lead zirconate titanate 50/50 (Pb$_{2}$ZrTiO$_{6}$) [#25], -0.75% biaxial strain in the (001) plane / rev-vdW-DF2 (remark: doubtful) / hole mass (harmonic mean over directions): 0.520 m_e
Fe$_{2}$Pt$_{3}$ [#166], -1.5% biaxial strain in the (0001) plane / LDA / strain normal to the (0001) plane: 3.219 %
TaSTe [#216], on the lattice of ReSTe / PBE (remark: without LO-TO splitting) / highest zone-center phonon frequency: 393 cm-1
ordered Hf$_{0.5}$Zr$_{0.5}$S$_{2}$ [#12], -1% biaxial strain in the (100) plane / PBE+D3(BJ) / longest distance from Hf to its first shell of neighbours: 2.531 Å / strain normal to the (100) plane: 0.377 %
ordered CdS$_{0.5}$Se$_{0.5}$ [#115], +1.2% shear strain between [100] and [001] / PBEsol / lowest optical phonon at the zone centre (negative if imaginary): 46.67 cm⁻¹
ordered Ge$_{0.5}$Si$_{0.5}$C [#187] / r2SCAN+D3(BJ) / hole mass (harmonic mean over directions): 0.540 m_e
elpasolite-type Cs$_{2}$AgInF$_{6}$, +3% uniaxial strain along [001] / r2SCAN / energy relative to the unstrained cell: 1.778 meV/atom / uniaxial stress, positive in tension: 1.159 GPa
Cd4TeS3 [P-43m], +2.4% uniaxial strain along [111] / PBEsol / volume: 27.2 Å³/atom
2H-copper(I) gallium oxide / r2SCAN+D3(BJ) / lowest optical phonon at the zone centre (negative if imaginary): 51.75 cm⁻¹ / mean electronic relative permittivity: 5.491 / long-wavelength refractive index (mean over directions): 2.343
Mn2AlC2 [Cmmm] / PBEsol / density of states within about 0.2 eV of the Fermi level: 0.699 states/eV per atom / spin polarisation near the Fermi level: -2.18 % / largest spin moment on one atom: 0.379 μB
ordered Zr$_{0.25}$Ti$_{0.75}$Si [#6], +0.5% biaxial strain in the (001) plane / LDA / volume: 15.0 Å³/atom
Zr$_{3}$Si$_{3}$N$_{8}$ [#174] / PBEsol / mean electron effective mass: 0.47 m_e
CoNiGe$_{2}$ [#31] / PBEsol / volume: 12.9 Å³/atom
PtPdZn$_{2}$ [#47], +2% biaxial strain in the (001) plane / r2SCAN (remark: doubtful: it includes the strain energy of another functional's geometry) / energy relative to the unstrained cell: 5.284 meV/atom
GaAl2As3 [P3m1], -1.6% uniaxial strain along [1-100] / PBEsol / mean transverse strain: 0.410 %
RbAgIn$_{2}$Br$_{8}$ [#2], at 2 GPa / HSE06@PBE / calculated band gap: 2.05 eV